{"compound": "Cd4SnS5", "space_group": "I4/mmm", "system": "at 0.5 GPa", "method": "HSE", "DOS near E_F (about ±0.2 eV) [states/eV per atom]": 0.063}
{"compound": "ordered AlP0.25Sb0.75", "space_group": "P-4m2", "system": "using the Ga4PSb3 cell parameters", "method": "HSE", "calculated energy gap [eV]": 1.46}